First-principles data

According to DFT (r2SCAN), tetragonal Ga2HfMo2 (P4/mbm) has an interband imaginary permittivity ε″ at 3 eV of 19 and an interband imaginary permittivity ε″ at 5 eV of 11. According to r2SCAN+rVV10, tetragonal MgTe5Y4 (I4/m) has an interband imaginary permittivity ε″ at 0.5 eV of 53, an interband imaginary permittivity ε″ at 0.75 eV of 24, an interband imaginary permittivity ε″ at 1 eV of 13, an interband imaginary permittivity ε″ at 1.25 eV of 6.5, an interband imaginary permittivity ε″ at 1.5 eV of 5.5 and an interband imaginary permittivity ε″ at 2 eV of 2.8. At the DFT (r2SCAN) level, monoclinic BaIn4 (C2/m) shows an interband imaginary permittivity ε″ at 3 eV of 15 and an interband imaginary permittivity ε″ at 5 eV of 3.1. At the DFT (r2SCAN) level, orthorhombic Nb12SbSn3 (Pmmm) shows an interband imaginary permittivity ε″ at 0.5 eV of 78, an interband imaginary permittivity ε″ at 0.75 eV of 49, an interband imaginary permittivity ε″ at 1 eV of 36, an interband imaginary permittivity ε″ at 1.25 eV of 39, an interband imaginary permittivity ε″ at 1.5 eV of 37 and an interband imaginary permittivity ε″ at 2 eV of 26. According to DFT (r2SCAN), La2YCoIn (P4/mmm) has an interband imaginary permittivity ε″ at 0.5 eV of 66, an interband imaginary permittivity ε″ at 0.75 eV of 53, an interband imaginary permittivity ε″ at 1 eV of 42, an interband imaginary permittivity ε″ at 1.25 eV of 26, an interband imaginary permittivity ε″ at 1.5 eV of 13 and an interband imaginary permittivity ε″ at 2 eV of 16. At the DFT (r2SCAN) level, monoclinic AgLa8Zn2 (C2/m) shows an interband imaginary permittivity ε″ at 3 eV of 8.2 and an interband imaginary permittivity ε″ at 5 eV of 4.1. At the DFT (r2SCAN) level, L12 MnPt3 (Pm-3m) shows an interband imaginary permittivity ε″ at 0.5 eV of 40, an interband imaginary permittivity ε″ at 0.75 eV of 44, an interband imaginary permittivity ε″ at 1 eV of 34, an interband imaginary permittivity ε″ at 1.25 eV of 33, an interband imaginary permittivity ε″ at 1.5 eV of 26 and an interband imaginary permittivity ε″ at 2 eV of 21. At the DFT (r2SCAN) level, tetragonal AlGa2Ni5 (I4/mmm) shows an interband imaginary permittivity ε″ at 3 eV of 7.4 and an interband imaginary permittivity ε″ at 5 eV of 12.